| crystal | space group | theory | absorption cross section per particle volume (C<sub>abs</sub>/V) for a small sphere immersed in water, 400 to 700 nm [μm²/μm³] | absorption cross section per particle volume (C<sub>abs</sub>/V) for a small sphere immersed in water, 700 to 1350 nm [μm²/μm³] |
|---|---|---|---|---|
| cubic Ga1 Gd3 O1 | Pm-3m, #221 | r2SCAN meta-GGA | 19 | 4.5 |
| NiCu | Pmmn | r2SCAN meta-GGA | 18 | 4.1 |